First-principles data

compound & symmetry & case & theory & local magnetic moment on Na [Bohr magnetons] & defect relaxation volume [Å³] & minimum Na-V distance [Å] & minimum Na-Al distance [Å] \\
\hline
vanadium aluminium carbide (V$_2$AlC) & P6$_3$/mmc & Na on the Al site (Na$_{Al}$) & r²SCAN & 0 & 6.6 & 2.78 & 2.89 \\